Simulation summary

tetragonal GeO2, (100) facet, outermost layer O, subsurface Ge, from the bulk band edges by DFT-HSE06 => conduction band minimum below the vacuum level 5.8 eV
Cu2SiSe3 (Cmc21, no. 36), (110) facet, outermost layer CuSiSe2, subsurface Cu2Se2, from the bulk band edges by DFT-r2SCAN => conduction band minimum below the vacuum level 4.2 eV
ZrNb3O6 (R-3, no. 148), (11-20) facet, outermost layer O, subsurface O, NbO and NbO, from the bulk band edges by DFT-r2SCAN => conduction band minimum below the vacuum level 3.9 eV
CuGaSeS (I212121), (011) surface, ending in S over Ga, from the bulk band edges by DFT-HSE06 => conduction band minimum below the vacuum level 4.2 eV